With HSE06, we obtain for an O vacancy near the interface of nitrided SiO2 on the polar faces of 4H-SiC (0.6 Å into the amorphous SiO2 from interface 2, the C face, (000-1), of 4H-SiC against nitrided SiO2, total charge 0, reaction: Si-C + H2 → Si-H + H-C) (remark: one path at one site in one model; the reactants have a lower arrangement; not checked against measurements) an energy of the initial state relative to the neutral site alone and H2 in the gas of 0.52 eV.